Simulation summary

compound, space group, system, theory, remark, result, expt.
HfZrSe4, "P2/m, No. 10", -, rev-vdW-DF2, -, formation energy -1.36 eV/atom, -
Pb2H4O2SSe, "Pc, No. 7", -, r2SCAN+rVV10, -, theoretical band gap 1.20 eV, -
Ti2MnPd2CoAl2, P-4m2, -, N12, -, formation energy -0.57 eV/atom, -
S, "P2_1/c, No. 14", +1% biaxial strain in the (010) plane, r2SCAN+D3(BJ), doubtful, electron effective mass 1.60 m_e, -
LuLiSn2, "P4/nmm, No. 129", -, DFT-PBEsol, -, lowest optical phonon at the zone centre (negative if imaginary) 48.72 cm⁻¹, -
SrCa3Ir2Ag2N2, "Pmna, No. 53", -, r2SCAN+SOC, -, density of states within about 0.4 eV of the Fermi level 0.377 states/eV per atom; energy relative to the Fmmm order -4.244 meV/atom, -
Pd5Cu, "P-6m2, No. 187", -, SevenNet-0 (machine-learned potential), -, shear modulus (Hill average) 44.88 GPa; Young's modulus (Hill average) 123.0 GPa; elastic constant C11 224.7 GPa; elastic constant C12 141.7 GPa; elastic constant C13 116.4 GPa; elastic constant C33 232.9 GPa, -
LaCuOTe, "P4/nmm, No. 129", -, DFT-HSE06, -, theoretical band gap 2.24 eV, band gap = 2.4 eV (indirect)
ReMn2Ga, "Fm-3m, No. 225", -, AM05, -, lowest optical phonon at the zone centre (negative if imaginary) 110.9 cm⁻¹, -
BaVNiP2, "I-4m2, No. 119", +2% biaxial strain in the (001) plane, DFT-HSE06, -, density of states within about 0.2 eV of the Fermi level 0.123 states/eV per atom; spin polarisation near the Fermi level 89.86 %; largest spin moment on one atom 1.714 μB, -
Ca2NiPdO6, R-3, R-3 order with 100% unlike pairs, DFT-r2SCAN, -, formation energy -1.74 eV/atom, -
La3ScBiSb3, "Amm2, No. 38", -, PET-OMat-S (machine-learned potential), -, formation energy -1.08 eV/atom, -
Ca2AlBiO6, "R3, No. 146", -, DFT-PBEsol, -, median energy of the optical transitions 7.134 eV; hole mass (harmonic mean over directions) 1.924 m_e, -
Ca2Cu2Zn, Immm, on the lattice of Ca2Ru2Zn, DFT-HSE06, -, theoretical band gap 0.00 eV, -
BiTaO4, "Cmc2_1, No. 36", -, SevenNet-l3i5 (machine-learned potential), -, formation energy -2.24 eV/atom, -
FeRh4Si2, "R-3m, No. 166", -, DFT (LDA), -, magnetic moment 0.55 μB/atom, -